When Mo on the Sc site at the Σ11 (113)[1-10] symmetric tilt grain boundary in L1_2 Al3Sc (solute coverage of one atom per 1.11 nm²) is calculated with RPBE (remark: not checked against measurements), the segregation energy from a substitutional site in bulk Al3Sc (negative if bound) (most stable site) is -0.75 eV.
When H2O2* → OOH* + H* on Rh(111) precovered with 6.0 Cl/nm² (lateral cell area: 1.01 nm²) is calculated with rev-vdW-DF2 (remark: this method missed its lab check on clean surfaces' barriers; an adsorbed state may be short-lived), the activation barrier from the adsorbed reactant is 0.71 eV and the reverse activation barrier from the separately adsorbed products is 0.35 eV.
When the etch step *Al + *NH2 + HF(g) + NH3(g) → *Al-F + NH3(g) + NH3(g) (HF turning NH2 into NH3, with NH3 as the proton's relay) on AlN(10-10) surface with one NH2 on every surface Al atom and one H on every surface N atom (0.93 nm² slab model) is calculated with HSE06-D3(BJ)//r²SCAN+rVV10 (remark: not checked against measurements; a barrierless path may exist; a higher saddle may lie on the way; the saddle covers only a later part of the step), the activation barrier (from the start of the path) is 0.44 eV and the transition-state energy (relative to the separated reactants) is -0.93 eV.
When Ru on Al's site in MgAl2O4 spinel (space group Fd-3m) is calculated with r²SCAN with HSE06 band edges (remark: a further charge may be stable), the highest stable charge is 2 e and the lowest stable charge is -1 e.
When OH adsorbed on clean tetragonal W2N(001) (β-Mo2N type) (adsorbed without dissociation, 0.68/nm²) is calculated with rev-vdW-DF2 (remark: the same calculation in r2SCAN+rVV10 missed its lab check; the clean slab may have lower forms; the surface is metastable, as it has a lower form; a bond of the surface opens), the adsorption energy (negative if bound) is -4.29 eV.
When an As dopant on a Zn site in sphalerite zinc selenide (charge state +1, free-carrier scattering neglected, defect concentration 1 × 10²⁰ cm⁻³) is calculated with r²SCAN + T-matrix and Boltzmann transport (remark: this method missed its lab check on dopants that give free carriers; the defect's scattering is probably a little low), the reduction of the lattice thermal conductivity at 300 K is 40 % and the added thermal resistivity at 300 K is 37 m K/kW.
When Hf(NEtMe)4 adsorbed on hydroxylated bixbyite In2O3(111), with 3.4 bridging OH per nm² (adsorbed without dissociation, 0.56/nm²) is calculated with ωB97M-V//r²SCAN+rVV10 (remark: not checked against measurements; at best metastable, as a reacted form is lower in r2SCAN+rVV10; a bond of the surface opens), the adsorption energy (negative if bound) is -1.99 eV.
When a Ga atom (bonded to 4 O; 3.97 Å from the defect) at interstitial H (charge -1; as H on metal; nearest metals Zn at 1.6 Å, Zn at 1.7 Å, In at 2.9 Å, In at 2.9 Å and Zn at 3.0 Å) in amorphous multicomponent oxide with In, Ga and Zn cations in a mole ratio of 1:1:4 is calculated with HSE06 on r²SCAN geometries (remark: such values missed their lab check; a learned potential made the glass; usually not the lowest form at this charge), the quadrupole coupling C_Q of ⁷¹Ga is 12.1 MHz.
We ran r²SCAN ΔSCF on an O atom (neighbours Zn at 1.88 Å (which has 4 O), Zn at 2.00 Å (4 O), In at 2.03 Å (5 O); 2.5 Å from the defect) at interstitial H (charge -1; as H on metal; nearest metals Zn at 1.7 Å, Zn at 1.7 Å, Zn at 2.1 Å, Zn at 2.6 Å and In at 3.1 Å) in amorphous In-Zn-O with In:Zn = 1:5 (remark: not checked against measurements; a learned potential made the glass; usually not the lowest form at this charge; without the cell's charged background, about 0.2 eV higher per unit of positive charge) and found that its core-level O 1s binding-energy shift (relative to its element's mean in the defect-free film) is -0.97 eV.
When polar orthorhombic HfO2 (space group 29) with cation-site Gd at 6.25% and compensating O vacancies on 1.56% of the O sublattice ((001) film, +1% biaxial strain, Hf30Gd2O63 SQS cell, homogeneous polarization switching with polar and spacer layers interchanged) is calculated with PBEsol (remark: not checked against measurements), the switching barrier is 32.7 meV per formula unit, the energy of the reversed state relative to the start, with the dopants left in place is 15.3 meV per formula unit and the spontaneous polarization (half the charge switched along c) is 45.8 μC/cm².
When an O atom (bonded to 2 Ga and 1 Zn; 2.83 Å from the defect) at interstitial H (charge -1; as H on metal; nearest metals Zn at 1.6 Å, Zn at 1.9 Å, Ga at 2.5 Å, Zn at 2.6 Å and Ga at 3.0 Å) in amorphous multicomponent oxide with In, Ga and Zn cations in a mole ratio of 1:1:2 is calculated with r2SCAN (remark: not checked against measurements; a learned potential made the glass; usually not the lowest form at this charge; without the cell's charged background, about 0.2 eV higher per unit of positive charge; with the core hole its sign may differ), the initial-state O 1s binding-energy shift (relative to its element's mean in the defect-free film) is 0.19 eV and the initial-state O 1s binding-energy shift (relative to the same atom without the defect) is -0.17 eV.
When the ligand transfer O* + PCl3 → O-PCl2* + Cl*, which hands Cl to a top Y atom (originally bonded to 5 O) on bare bixbyite Y2O3(111) (1.94 nm² cell) is calculated with r²SCAN+rVV10, the zero-point correction to the activation barrier (from the adsorbed state) is -0.01 eV, the zero-point correction to the transition-state energy (relative to the separated reactants) is 0.01 eV and the zero-point correction to the adsorption energy before reaction is 0.03 eV.
We ran HSE06 ΔSCF on r²SCAN geometries on an O atom (of a hydroxyl; neighbours Zn at 2.01 Å (which has 4 O), Zn at 2.03 Å (4 O), Zn at 2.07 Å (4 O); H at 0.968 Å; 0.97 Å from the defect) at interstitial H (charge +1; as a hydroxyl; nearest metals Zn at 2.3 Å, Zn at 2.5 Å, Zn at 2.5 Å, Zn at 2.6 Å and Zn at 2.7 Å) in amorphous Ga-Zn-O with Ga:Zn = 1:5 (remark: a learned potential made the glass; without the cell's charged background, about 0.2 eV higher per unit of positive charge) and found that its core-level O 1s binding-energy shift (relative to its element's mean in the defect-free film) is 1.86 eV.
When a Zn dopant on a B site in c-boron nitride (charge 0, spin 1/2, about C3v symmetry, nucleus: B with 4 N at 1.50 to 1.58 Å, 3.19 Å from the atom with the most spin, mean of 6 alike) is calculated with PBEsol on HSE06 geometries (remark: the sign means little, as η is near 1), the quadrupole coupling eQVzz/h of ¹¹B is -0.46 MHz.
When a Rh dopant on a C site in tantalum hemicarbide (space group P-3m1) is calculated with r2SCAN, the Bader charge of Rh is -1.64 e, the magnetic moment of Rh is 0 μB, the relaxation volume is 16.3 Å³ and the shortest Rh-Ta distance is 2.29 Å.
We ran ωB97X-D3(BJ) on ligand exchange between Ti(CH3)Cl3 and SiH3N(CH3)2 to give Ti(N(CH3)2)Cl3 and SiH3CH3 in the gas phase and found that its Ti-N distance (new bond in the first product) is 1.81 Å, its Ti-N Mayer bond order (new bond in the first product) is 1.24, its Hirshfeld charge on the Ti in the first product is 0.43 e, its Si-C distance (new bond in the second product) is 1.87 Å, its Si-C Mayer bond order (new bond in the second product) is 1.10 and its Hirshfeld charge on the Si in the second product is 0.31 e.
We ran PBE0-D3(BJ)/SMD//B3LYP-D4 on the combined attack of HF and H3O⁺ in water that cleaves the Ge–N bond of the oxidized germanium nitride surface model GeF3-NHGe(OH)3 (microsolvated by 3 additional H2O, c(preassociated etchant) = 1 mol/L, associative path) (remark: this method missed its lab check) and found that its Gibbs energy of the product complex relative to the separated reactants (25 °C) is -60.9 kJ/mol.
When an Ar interstitial defect in boron carbide (space group Cm) is calculated with r²SCAN with HSE06 band edges (remark: the carriers may be the host's own; a lower state may be missing; the guest may have taken a host atom's site), the highest stable charge is 2 e and the lowest stable charge is -2 e.
When an O atom (bonded to 3 In and 1 Zn at 1.97 to 2.23 Å) in amorphous multicomponent oxide with In, Ga and Zn cations in a mole ratio of 2:1:2 (defect-free, melt-quenched sample 6) is calculated with r2SCAN (remark: such values missed their lab check; a learned potential made the glass; the sign means little, as η is near 1), the quadrupole coupling C_Q of ¹⁷O is -1.85 MHz and the field-gradient asymmetry η is 0.92.
We ran r²SCAN ΔSCF on r²SCAN+rVV10 geometries on a surface Ta atom (bonded to 5 O, and to O of the adsorbate; 3.8 Å below the adsorbate-free surface's top heavy atom) beside intact adsorbed MeOH on am-Ta2O5 with a surface OH concentration of 4.7 per nm² (adsorbate coverage of 0.79 per nm²) (remark: its lab check passed, but had no case like this; one small patch, and a learned potential made the glass; the surface is metastable, as it has a lower form; its calibration, in a metal, may not carry over; less sure for a transition metal in a compound) and found that its core-level Ta 4f7/2 binding energy (from the vacuum level of the adsorbate-free surface, calibrated to one measured line) is 30.88 eV.
When a shorted capacitor of wurtzite ZnO (0001) between Hf-ended HfN(111) electrodes (8 cation planes thick, rock-salt HfN strained to fit the film, single domain, planes counted from the interface that the polarization points away from) is calculated with r²SCAN+rVV10 (remark: not checked against measurements; an interface reacted), the mean cation Bader charge in cation plane 1 is 0.32 e, the mean cation Bader charge in cation plane 2 is 1.26 e, the mean cation Bader charge in cation plane 3 is 1.27 e, the mean cation Bader charge in cation plane 4 is 1.27 e, the mean cation Bader charge in cation plane 5 is 1.27 e and the mean cation Bader charge in cation plane 6 is 1.27 e.
When an O atom (bonded to 3 In and 1 Zn; to 2 In and 1 Zn without the defect; 3.33 Å from the defect) at interstitial H (charge -1; as a hydroxyl; nearest metals In at 2.4 Å, Zn at 2.5 Å, In at 2.7 Å, In at 2.9 Å and In at 2.9 Å) in amorphous In-Zn-O with In:Zn = 5:1 is calculated with LAK on r²SCAN geometries (remark: such values missed their lab check; a learned potential made the glass; it may ionize in a larger cell; metals trap two of the electrons, and in HSE06 such forms are almost never as stable as charge +1), the quadrupole coupling C_Q of ¹⁷O is -1.27 MHz.
When one H2 molecule in amorphous phase of Zr2Al2O7 (at one cell's bottleneck, in a ring of 3 Al, 1 Zr and 4 O atoms, centred 1.64 Å from the nearest atom of the undisturbed glass, closest contact H to O 1.76 Å) is calculated with rev-vdW-DF2 on r²SCAN+rVV10 geometries (remark: not checked against measurements; a learned potential made the glass; for the intact gas, which may also react with the glass; a lower path may be missing), the barrier to permeation (highest point of the easiest path through the glass, relative to the free gas) is 2.33 eV and the barrier to diffusion (highest point of the easiest path through the glass, relative to the lowest site) is 2.12 eV.
When the reaction O-Zr(C5H5)(NMe2)2* + O3 → O-Zr(C5H5)(NMe2)(NMeCH2-OOOH)* (oxidant's insertion; following O-H* + ZrCp(NMe2)3 → O-Zr(C5H5)(NMe2)2* + HNMe2; the grafted Zr is bonded to one O of the surface) on OH-terminated α-cristobalite SiO2(101), 4.9 single SiOH/nm² (lateral cell area of 1.63 nm²) is calculated with RPBE//r²SCAN+rVV10 (remark: not checked against measurements), the reaction energy (from the separated reactants to the product) is -1.60 eV.
When Si3N4 (space group P31c) (α-Si3N4-type structure, in shear on (11-20) along [0001], other stresses relaxed) is calculated with r2SCAN (remark: the indices depend on the axes' setting, which may be turned 180° about c from the usual one), the distance between the Si-N neighbours that the load stretches most (at 17.5% shear strain) is 1.795 Å, the distance between the Si-N neighbours that the load stretches most (at 21% shear strain) is 1.808 Å, the distance between the Si-N neighbours that the load stretches most (at 24.5% shear strain) is 1.821 Å, the distance between the Si-N neighbours that the load stretches most (at 28% shear strain) is 1.833 Å, the distance between the Si-N neighbours that the load stretches most (at 29.8% shear strain) is 1.835 Å and the distance between the Si-N neighbours that the load stretches most (at 30.6% shear strain) is 1.812 Å.
We ran r2SCAN on Ge at the coincidence interface of Ru(0001) with β-Si3N4(0001) (one solute atom per 1.58 nm², matched at 25:3 surface cells, rotated by 30°, Si3N4 strained by 2.6% and 2.6%) (remark: not checked against measurements; an idealized interface, with no sites tried inside the Si3N4; the fracture surfaces are metastable) and found that its free-surface segregation energy from a substitutional site in bulk Ru (negative if bound) (solute on the Ru fracture surface) is -1.83 eV.
When Be on Al's site in InAl7N8 (space group Cm) (an ordered alloy, on the 4b site with 4 N neighbours at a mean 1.89 Å) is calculated with HSE06 (remark: the host's gap may be too narrow; not checked against measurements), the transition level above valence band (+1/0) is 0.12 eV and the transition level below conduction band (+1/0) is 4.42 eV.
We ran HSE06 on a defect pair of a Cl dopant on an O site and a Sc dopant on a Zr site in baddeleyite (zirconia) (charge +1, spin 1/2, on the O site with 3 Zr at a mean 2.09 Å, about C1 symmetry, nucleus: Zr with 7 O at 2.06 to 2.26 Å, 2.26 Å from the atom with the most spin) (remark: this charge is never the stable one) and found that its quadrupole coupling eQVzz/h of ⁹¹Zr is -28.1 MHz, its field-gradient asymmetry η is 0.44, its net spin on the atom (in its Voronoi cell) is -0.007 electrons, its net s spin on the atom (in its PAW sphere) is -0.002 electrons, its net p spin on the atom (in its PAW sphere) is -0.001 electrons and its net d spin on the atom (in its PAW sphere) is -0.006 electrons.
When GaN(10-10) (initially clean) + 2.0 HBr(ads) per nm² (A = 0.99 nm² per surface cell) is calculated with r²SCAN+rVV10, the shift of the vacuum level from the unmodified surface (against the potential deep in the slab) is 0.75 eV.
When an ordered monolayer of the aminosilane C15H36N2Si (O-H* + R-SiMe2(NMe2) → O-SiMe2R* + HNMe2, R = 11-aminoundecyl) on hydroxylated α-Al2O3(0001), with 15.3 bridging OH per nm² is calculated with r²SCAN+rVV10 on rev-vdW-DF2 geometries (remark: not checked against measurements; a small difference, which magnifies errors), the reaction energy per added molecule (on going from 2.04 to 2.56 per nm², negative if favourable) is -0.6 eV and the reaction energy per added molecule (on going from 2.56 to 3.41 per nm², negative if favourable) is 2.2 eV.
We ran PBEsol on a chlorine adatom on iridium (100) (remark: the same calculation in r2SCAN+rVV10 missed its lab check on barriers) and found that its hopping diffusion barrier in the easiest direction is 0.157 eV.
We ran r2SCAN on an O atom (bonded to 4 In; 3.04 Å from the defect) at an O vacancy (charge +2; the missing O was bonded to 3 In; nearest metals In at 2.0 Å, In at 2.0 Å, In at 2.2 Å, In at 3.4 Å and In at 3.4 Å) in amorphous In-Zn oxide (In:Zn = 2:1) (remark: not checked against measurements; a learned potential made the glass; without the cell's charged background, about 0.2 eV higher per unit of positive charge; with the core hole its sign may differ) and found that its initial-state O 1s binding-energy shift (relative to its element's mean in the defect-free film) is -0.06 eV and its initial-state O 1s binding-energy shift (relative to the same atom without the defect) is -0.03 eV.